r²SCAN gives Ti2Ta2Rh [I4/mmm, No. 139] a volume of 16 Å³/atom. r²SCAN predicts that V12CrSn3 [Pmmm, No. 47] has a states at the Fermi level per eV per atom of its element (V 3d) of 0.96, a states at the Fermi level per eV per atom of its element (Cr 3d) of 0.46, a states at the Fermi level per eV per atom of its element (Sn 5s) of 0.014 and a states at the Fermi level per eV per atom of its element (Sn 5p) of 0.12. r²SCAN gives Sr2ZnAsN [P2_1/m, No. 11] an elastic constant (C11) of 101 GPa, an elastic constant (C12) of 32.5 GPa, an elastic constant (C13) of 34.7 GPa, an elastic constant (C22) of 139 GPa, an elastic constant (C23) of 25.7 GPa and an elastic constant (C33) of 91.7 GPa. r²SCAN predicts that Cu2AuZn5 [Fmmm, No. 69] has a mean Bader charge (Cu) of -0.13 e, a mean Bader charge (Au) of -0.88 e and a mean Bader charge (Zn) of 0.23 e. r²SCAN predicts that YNi4In8 [I4/mmm, No. 139] has a plasma frequency of 4.02 eV, a rms Fermi velocity of 5.42 ×10⁵ m/s, a resistivity times mean free path of 18.4 ×10⁻¹⁶ Ω m², a lowest plasma frequency of 3.97 eV, a highest plasma frequency of 4.05 eV and a resistivity times mean free path along best axis of 16.7 ×10⁻¹⁶ Ω m². r²SCAN gives ScNiSi3 [Cmmm] a unscreened plasma energy of free electrons of 4.20 eV, a least unscreened plasma energy over polarisations of 2.58 eV, a lowest plasmon of 18.28 eV, a sunlight absorbed by an opaque piece of 46 %, a daylight through a 10 nm film of 21 % and a width of hyperbolic range of 0.00 eV. r2SCAN shifted to the HSE06 gap + SOC predicts that BaBiIO6 [P312, No. 149] has an onset of direct absorption at 1 per μm of 3.86 eV, a calculated onset above band gap of 0.05 eV, an onset of direct absorption at 10 per μm of 4.11 eV, a direct absorption at 589 nm of 0.00 per μm and an efficiency of an ideal solar cell 0.5 μm thick by direct absorption of 0.1 %. r²SCAN gives HfPt5 [Cmmm, No. 65] a reflectance (450 nm) of 57 %, a reflectance (550 nm) of 57 %, a reflectance (633 nm) of 55 % and a reflectance (650 nm) of 55 %. r2SCAN+rVV10 gives Rb2CrTiS4 [Fddd] a mean Bader charge (Rb) of 0.84 e, a mean Bader charge (Cr) of 1.17 e, a mean Bader charge (Ti) of 1.73 e and a mean Bader charge (S) of -1.14 e. r²SCAN predicts that Pb4ScTa3O13 [R3m, No. 160] has an electron density of states mass of 0.40 m_e, an effective density of conduction states at 300 K of 6.3e+18 per cm³, a distance to the next conduction band of 1.91 eV, a hole mass of 4.5 m_e, a hole density of states mass of 9.4 m_e and an effective density of valence states at 300 K of 7.2e+20 per cm³. r²SCAN predicts that CsTaWO6 [Imma, No. 74] has a mean Bader charge (Cs) of 0.92 e, a mean Bader charge (Ta) of 3.07 e, a mean Bader charge (W) of 3.20 e and a mean Bader charge (O) of -1.20 e. r²SCAN gives Zr3Pt5 [P4/mmm, No. 123] a states at the Fermi level of 0.38 per eV per atom. r²SCAN gives Ca2Cu3Si [P6_3/mmc, No. 194] a states at the Fermi level of 0.42 per eV per atom. r²SCAN gives YAu3 [P63/mmc] a mean Bader charge (Y) of 1.89 e and a mean Bader charge (Au) of -0.63 e. r2SCAN+rVV10 predicts that C8H7BrO [Cc, No. 9] has a bulk modulus of 12 GPa. r2SCAN+rVV10 predicts that La8PSe4S3 [R-3m] has a field gradient Vzz (P) of 0.15 ×10²¹ V/m², a field gradient's asymmetry (P) of 0.00, a field gradient Vzz (S) of -0.38 ×10²¹ V/m², a field gradient's asymmetry (S) of 0.46, a quadrupole coupling size (S) of 0.632 MHz and a highest NQR line (S) of 0.327 MHz.